We ran DFT (r2SCAN) on CsPO3 (P-421c) and found that its shear modulus is 10 GPa and its Young's modulus is 25 GPa. When WB (P6$_{3}$/mmc, hexagonal) is calculated with time-dependent r²SCAN, the main peak of electron energy loss by TDDFT is 26.3 eV. We ran DFT-PBEsol on HfTaW$_{2}$C (P4/mmm, tetragonal) and found that its bulk modulus is 259 GPa. We ran r²SCAN+U on Ta$_{2}$V$_{4}$O$_{9}$ (P321, trigonal) (remark: without LO-TO splitting) and found that its highest zone-center phonon frequency is 737 cm⁻¹. When Bi4ZnSi3O13 (P63) is calculated with DFT (r2SCAN), the density is 7.23 g/cm³, the energy above competing phases is 61 meV/atom and the cohesive energy is 5.00 eV/atom. We ran r²SCAN+rVV10 on the (0001) surface of K3C4S (P3m1) and found that its surface energy is 0.18 J/m². When a (1 3 0)-oriented PtTiO$_{4}$ surface (Cmmm, orthorhombic) is calculated with DFT (r2SCAN) (remark: may be polar), the surface energy is 1.49 J/m². As measured, SiC (phase not stated) has a mean surface energy of 2.8 J/m² (ceramic). When a (10$\bar{1}$1)-oriented 10H-SiC surface (P3m1, trigonal) is calculated with DFT (r2SCAN) (remark: may be polar), the surface energy is 3.39 J/m². We ran perturbation theory (r²SCAN) on Cu$_{3}$Au$_{3}$Ta$_{2}$Te$_{8}$ (R3m, rhombohedral) (temperature: 600, bands: hse06, carriers: holes, doping: 19) and found that its electronic permittivity, as AMSET was given it is 9.4. When Mo$_{4}$SiO$_{8}$ (F$\bar{4}$3m, cubic) is calculated with r²SCANh, the volume is 10.7 Å³ per atom. We ran DFT (r2SCAN) on PbBi$_{4}$Ta$_{2}$O$_{11}$Te (Pmc2$_{1}$, orthorhombic) and found that its formation energy is -1.91 eV per atom. We ran strained cells' levels (r²SCAN, without spin-orbit coupling) on CdZnAs4 (F222) (temperature: 600, bands: hse06, carriers: electrons, doping: 19) and found that its electrons' deformation potential is 3.9 eV.